First-principles data

PBEsol on HSE06 bands + spin-orbit coupling run on GaBPSb (No. 156) finished: basal-plane hole mobility at 300 K = 2385 cm²/Vs, μ_h (∥ c, 300 K) = 726.6 cm²/Vs, in-plane averaged hole mobility μ_h (strained plane, T = 300 K) = 2385 cm²/Vs, hole mobility μ_h normal to the plane of strain at 300 K = 726.6 cm²/Vs
PBEsol on HSE06 bands + spin-orbit coupling run on ordered Sc0.5In0.5N (No. 115) finished: basal-plane hole mobility at 300 K = 40.66 cm²/Vs, μ_h (∥ c, 300 K) = 49.86 cm²/Vs, in-plane averaged hole mobility μ_h (strained plane, T = 300 K) = 40.66 cm²/Vs, hole mobility μ_h normal to the plane of strain at 300 K = 49.86 cm²/Vs
PBEsol on HSE06 bands + spin-orbit coupling run on ordered ZnS0.5Se0.5 (No. 115) finished: basal-plane hole mobility at 300 K = 78.55 cm²/Vs, μ_h (∥ c, 300 K) = 56.09 cm²/Vs, in-plane averaged hole mobility μ_h (strained plane, T = 300 K) = 78.55 cm²/Vs, hole mobility μ_h normal to the plane of strain at 300 K = 56.09 cm²/Vs
PBEsol on HSE06 bands + spin-orbit coupling run on SrGaGeH (No. 156) finished: basal-plane hole mobility at 300 K = 429.5 cm²/Vs, μ_h (∥ c, 300 K) = 214.0 cm²/Vs, in-plane averaged hole mobility μ_h (strained plane, T = 300 K) = 429.5 cm²/Vs, hole mobility μ_h normal to the plane of strain at 300 K = 214.0 cm²/Vs
PBEsol on HSE06 bands + spin-orbit coupling run on BeZnSeTe (No. 156) finished: basal-plane hole mobility at 300 K = 277.8 cm²/Vs, μ_h (∥ c, 300 K) = 91.48 cm²/Vs, in-plane averaged hole mobility μ_h (strained plane, T = 300 K) = 277.8 cm²/Vs, hole mobility μ_h normal to the plane of strain at 300 K = 91.48 cm²/Vs
PBEsol on HSE06 bands + spin-orbit coupling run on rhombohedral Al4C3 finished: basal-plane hole mobility at 300 K = 28.67 cm²/Vs, μ_h (∥ c, 300 K) = 10.95 cm²/Vs, μ_p (∥ stress, 300 K) = 10.95 cm²/Vs, mean transverse hole mobility μ_h (⊥ loading axis, T = 300 K) = 28.67 cm²/Vs
PBEsol on HSE06 bands + spin-orbit coupling run on w-BN (P63mc) finished: basal-plane hole mobility at 300 K = 552.8 cm²/Vs, μ_h (∥ c, 300 K) = 366.3 cm²/Vs, in-plane averaged hole mobility μ_h (strained plane, T = 300 K) = 459.6 cm²/Vs, hole mobility μ_h normal to the plane of strain at 300 K = 552.8 cm²/Vs; vs measured: BN (cubic, F-43m): hole mobility 500 cm²/(V s) (300 K), hole mobility 500 cm²/(V s) (5e+18 carriers per cm³, Hall mobility, p-type), hole mobility 500 cm²/(V s) (300 K, p-type, acceptor concentration 5e18 cm-3)
PBEsol on HSE06 bands + spin-orbit coupling run on 1T-SnS2 finished: basal-plane hole mobility at 300 K = 5.742 cm²/Vs, μ_h (∥ c, 300 K) = 35.84 cm²/Vs, in-plane averaged hole mobility μ_h (strained plane, T = 300 K) = 5.742 cm²/Vs, hole mobility μ_h normal to the plane of strain at 300 K = 35.84 cm²/Vs
PBEsol on HSE06 bands + spin-orbit coupling run on T2-MgAl2C2 finished: basal-plane hole mobility at 300 K = 21.23 cm²/Vs, μ_h (∥ c, 300 K) = 123.9 cm²/Vs, in-plane averaged hole mobility μ_h (strained plane, T = 300 K) = 72.55 cm²/Vs, hole mobility μ_h normal to the plane of strain at 300 K = 21.23 cm²/Vs
PBEsol on HSE06 bands + spin-orbit coupling run on ZnSiN2 (No. 156) finished: basal-plane hole mobility at 300 K = 37.48 cm²/Vs, μ_h (∥ c, 300 K) = 11.57 cm²/Vs, in-plane averaged hole mobility μ_h (strained plane, T = 300 K) = 24.53 cm²/Vs, hole mobility μ_h normal to the plane of strain at 300 K = 37.48 cm²/Vs
PBEsol on HSE06 bands + spin-orbit coupling run on InAlN2 (P3m1) finished: basal-plane hole mobility at 300 K = 44.15 cm²/Vs, μ_h (∥ c, 300 K) = 15.37 cm²/Vs, in-plane averaged hole mobility μ_h (strained plane, T = 300 K) = 29.76 cm²/Vs, hole mobility μ_h normal to the plane of strain at 300 K = 44.15 cm²/Vs